1. isolated slab with 5 metal-atom layers built from bulk ferroelectric Pca21 HfO2 in the (111) orientation, polar axis along c, 1×2 cell, OH⁻ added to the positive face and H⁺ to the negative face, 3 of each per 90 Å² cell: r2SCAN on r2SCAN+rVV10 geometries (remark: not checked against measurements; includes the effect of the field from its faces' net charge) surface excess energy per unit area relative to the parent crystal and gaseous H2O at 0 K, averaged over both sides 0.978 J m-2, formation energy relative to monoclinic P21/c bulk and gas-phase H2O at 0 K 336.0 meV per cation, H2O uptake energy of the bare film, normalised to the number of charge pairs placed on its faces (negative if favourable) -1.956 eV
2. t-ZrO2 (001) slab in vacuum (P42/nmc, 2 cation layers), both surfaces with 2 × (2 F in place of one O) per 26 Å² cell each, indexed to a 3.6 Å × 3.6 Å × 5.2 Å cell: LDA on r2SCAN+rVV10 geometries (remark: not checked against measurements; the film left that phase as it relaxed, and what it became depends on the search) slab excess energy over the bulk crystal and isolated HF and H2O at 0 K, divided by the combined area of both faces -1.415 J m-2, energy with respect to the bulk monoclinic (P21/c) phase and isolated HF and H2O molecules at 0 K -1086.2 meV per cation, formation energy of the F-substituted slab from the clean slab and HF with loss of H2O, per O replaced by 2 F (negative if favourable) -2.378 eV, vacuum-level difference ΔE_vac between the two sides (absolute value) 0.00 eV
3. isolated slab with 6 metal-atom layers built from bulk ferroelectric Pca21 Hf0.5Zr0.5O2 in the (001) orientation, each surface takes up 1 HF per 26 Å² cell, polar direction c, Hf and Zr ordered in alternate layers, face polarities refer to the film as cut: HSE06 on r2SCAN+rVV10 geometries (remark: not checked against measurements; the film left that phase as it relaxed, and what it became depends on the search) surface excess energy per unit area relative to the parent crystal and gaseous HF at 0 K, averaged over both sides 0.347 J m-2, formation energy relative to monoclinic P21/c bulk and gas-phase HF at 0 K 162.5 meV per cation